Calculated properties

Formula & System & Theory & Remark & Result \\
\hline
α-cristobalite SiO2(101) with 4.9 single silanols per nm² & reaction O-H* + In(acac)3 → O-In(acac)2* + Hacac (first ligand exchange), 1.63 nm² cell & rev-vdW-DF2//r2SCAN+rVV10 & r2SCAN+rVV10 missed its lab check on barriers; a higher saddle may lie on the way & E$_a$ (from the adsorbed state) 0.37 eV; transition state energy E$_{TS}$ referenced to the non-interacting reactants -1.03 eV; backward activation energy from the adsorbed product complex 0.27 eV; effective activation barrier E$_{eff}$ (maximum height of any state above any preceding state, desorption included) 0.85 eV \\
(NH$_2$ + H)/Si(100)-(2×1) (one pair on each dimer, every NH$_2$ on the same side of the row) & etch step (*Si)2(*SiH)Si(NH2) + HCl(g) → (*Si)2SiCl(NH2) + *SiH2 (HCl breaking the Si-Si dimer bond), periodic slab with a lateral area of 1.18 nm² & HSE06-D3(BJ)//r2SCAN+rVV10 & r2SCAN+rVV10 missed its lab check on barriers; a higher saddle may lie on the way; a proton is already shared or passed in the adsorbed state & energy barrier from the adsorbed reactants to the transition state 1.65 eV \\